DFT results

| Crystal | Space group | Theory | dn_avg/dP [10⁻³ per GPa] | Maximum stress-optic constant C [per TPa] | Highest AO figure of merit for longitudinal acoustic waves [10⁻¹⁵ s³/kg] | Brillouin figure (n⁷p²/ρv)_max [10⁻⁹ m² s/kg] |
|---|---|---|---|---|---|---|
| Cr2SbAsO6 | R3, rhombohedral | PBE+U+D3 | 45.58 | 51.6 | 162.76 | 1364.3 |
| phosphorus pentoxide (P2O5) | Cm, monoclinic | r²SCAN+rVV10 | 12.30 | 6.13 | 7.56 | 164 |